Calculated properties

We ran PBEsol on HSE06 geometries on N on O's site in HfO2 (Pca21) (charge 0, spin 1/2, on the O site with 3 Hf at a mean 2.10 Å, about C1 symmetry, nucleus: O with 3 Hf at 2.03 to 2.14 Å, 2.81 Å from the atom with the most spin) (remark: the electron may be partly the host's own) and found that its ¹⁷O A_iso is -8.32 MHz, its anisotropic part b of the ¹⁷O hyperfine interaction (A∥ = a_iso + 2b) is -4.71 MHz, its ¹⁷O quadrupole coupling constant is 1.74 MHz and its local spin population from Voronoi analysis is 0.029 electrons.

We ran PBEsol on HSE06 geometries on a complex of germanium at the silicon position and an oxygen interstitial (Ge(Si)–O(i)) in alpha-quartz silicon(IV) oxide (charge +1, spin 1/2, about C1 symmetry, nucleus: O with 1 Si at 1.64 Å and 1 Ge at 1.70 Å, 2.63 Å from the atom with the most spin) and found that its ¹⁷O A_iso is -6.93 MHz, its anisotropic part b of the ¹⁷O hyperfine interaction (A∥ = a_iso + 2b) is -7.53 MHz, its ¹⁷O quadrupole coupling constant is -6.80 MHz and its local spin population from Voronoi analysis is 0.043 electrons.